Calculations on a silicon-for-boron substitution (SiB) (next to 4 N) in B5N3P2 in Imm2, #44 (1-in-35 replacement) with PET-OMat-S+D3(BJ) (machine-learned potential) yield an energy of substitution of 0.67 eV. Calculations on Li2ZrCoCu2Al3 in Amm2 with DFT-LDA (remark: doubtful: it includes the strain energy of another functional's geometry) yield a formation energy per atom of -0.26 eV per atom. Calculations on Si substituting for C (next to 3 Ta and 3 V) in HfTaVC2 in R3m (1 in 14) with HISS (remark: doubtful: the average over energy may be far from the value at the Fermi level itself, and can even change the other way) yield an electronic DOS in a window of about ±0.4 eV centered on the Fermi energy of 0.315 states/eV per atom. With AM05, we obtain for an arsenic-for-silicon substitution (AsSi) in Heusler MnCo2Si in Fm-3m, #225 (1-in-8 replacement) (remark: doubtful: it includes the strain energy of another functional's geometry) an energy of substitution of 1.35 eV. Calculations on a 2D sheet of Ge2ZrF8 in C2/m, #12 (thickness 1 layer) with HISS yield an EA of 1.56 eV. Calculations on BaPbZr2O6 in R3, #146 with HSE06 hybrid DFT yield a computed bandgap energy of 4.55 eV. With CAM-B3LYP, we obtain for Ga5Al3P5As3 in P1, #1 a computed maximum gap around the Fermi energy of 3.805 eV and a computed gap between the highest occupied and lowest unoccupied levels of 3.805 eV. With GGA-PBEsol, we obtain for a neutral palladium vacancy defect (VPd) (next to 4 La and 8 Pd) in LaZrPd6 in P4/mmm, #123 (32-atom supercell) an electronic DOS in a window of about ±0.4 eV centered on the Fermi energy of 0.202 states/eV per atom. With PET-MAD-S 1.6 (machine-learned potential), we obtain for Zn2Sn2P2BiSb in P1, #1 a volume of 27.3 Å3/atom. Calculations on a neutral cobalt vacancy defect (VCo) in Sc2Co2Si in C2/m, #12 (35-atom supercell) with AM05 yield an electronic DOS in a window of about ±0.4 eV centered on the Fermi energy of 0.962 states/eV per atom. Calculations on the (100) face of SrZn2Ge2 in P4/nmm, #129 (4.3 Å thick film) with r2SCAN+SOC yield a WF of 3.77 eV. Calculations on FeN4 in P-1 with MVS yield a magnetization M of 0.00 Bohr magnetons per atom. Calculations on a 2D sheet of AcFBrI in R3m, #160 (2-layer-thick film) with HSEsol (remark: doubtful) yield an ionization potential of 7.26 eV. Calculations on Cs2PdSe2 in Pbam, #55 with MACE-MPA-0 (machine-learned potential) yield a Debye temperature derived from elastic moduli of 149.9 K. With r2SCAN meta-GGA, we obtain for MnFe2PtNi12 in I4/mmm, #139 a length of lattice vector a of 5.040 Å and a lattice parameter c of 14.13 Å. With r2SCAN meta-GGA, we obtain for the (100) face of LaRuGe3 in I4mm, #107 (8.8 Å thick film) a surface energy per unit area of 1.16 J m-2. Calculations on Te substituting for Ge in In2Ge2O7 in Fd-3m (1 in 8) with BEEF-vdW (remark: doubtful: it includes the strain energy of another functional's geometry) yield an energy of substitution of 2.93 eV. Calculations on the (001) face of TiV2Si6 in C222, #21 (6.4 Å thick film) with r2SCAN meta-GGA yield a mean distance to the closest neighbouring atom of 2.505 Å, a film thickness t from the outermost nuclear positions of 4.359 Å and a minimum distance between any two atoms of 2.472 Å. Calculations on AuZnPd2In2 in Cm, #8 with BEEF-vdW yield a computed bandgap energy of 0.00 eV. Calculations on the (11-20) surface of TiNiAl2 in P3m1 (9.8 Å film) with r2SCAN meta-GGA yield a mean distance to the closest neighbouring atom of 2.478 Å, a film thickness t from the outermost nuclear positions of 8.806 Å and a minimum distance between any two atoms of 2.340 Å. With TM, we obtain for the (100) face of SrMgAg in P4/nmm, #129 (11.3 Å thick film) an electronic DOS in a window of about ±0.2 eV centered on the Fermi energy of 0.630 states/eV per atom. Calculations on Co3Pt4Ni in I4/mmm, #139 with HSE06 hybrid DFT yield a computed bandgap energy of 0.00 eV. With HSE06 hybrid DFT, we obtain for the (001) face of Ti5MnIr6 in P2/m, #10 (19.8 Å thick film) (remark: not the ground state) a WF of 4.57 eV. With GGA-PBEsol, we obtain for a neutral Pd-on-Fe antisite (next to 2 Fe, 4 Ni, 4 Pd and 2 Pt) in Fe3PtPd2Ni2 in Cm (32-atom cell, from the pure elements) a ΔEf of 0.00 eV.